{"compound": "NiPd3S4", "space_group": "P42/m", "method": "DFT-r2SCAN", "u_rms,∥c(Ni, 298 K) [Å]": 0.071, "u_rms of Ni perpendicular to c at 298 K [Å]": 0.079, "u_rms,∥c(Pd, 298 K) [Å]": 0.076, "u_rms of Pd perpendicular to c at 298 K [Å]": 0.078, "u_rms,∥c(S, 298 K) [Å]": 0.073, "u_rms of S perpendicular to c at 298 K [Å]": 0.077}